DFT results

Formula	System	Theory	Remark	Wall energy [mJ/m²]	Barrier for the whole wall to move one step (with oxygen staying in its cation tetrahedron) [mJ/m²]
180° domain wall on the (010) plane of Pca2_1 Hf0.5Zr0.5O2	with the tetragonal pattern kept and the polar layers shifted by half a cell, cations ordered in planes that alternate along b	LDA on r2SCAN+rVV10 geometries	not checked against measurements; the cell's two walls differ	348.7	96.6